* GeLaYO4 (I4mm): PBE density 5.599 g/cc, avg. NN distance r<sub>NN</sub> 2.145 Å, a-axis lattice constant 3.580 Å, unit-cell parameter c 16.86 Å, ⟨d<sub>NN</sub>⟩ (Ge site, 6-fold coordination) 2.425 Å